Simulation summary

r2SCAN+rVV10 predicts that the band of the Si-O stretch of O bonded to Hf and Si (mixed with the Si-O stretch of OH bonded to Si; antisymmetric Hf-O stretch of O bonded to Hf and Si; the lower in wavenumber of 2 such; one mode per cell) at the reacting site after the step O-H* + O-HfBr3* → (O)2HfBr2* + HBr (earlier: HfBr4 binds at O-H and loses Br as HBr) on amorphous SiO$_2$ with 4.1 OH/nm² (lateral cell size 1.5 nm²) (remark: not checked against measurements; one small patch, and a learned potential made the glass; the product may have lower forms) has an infrared intensity (per cell, field normal to the surface) of 3.9 km/mol.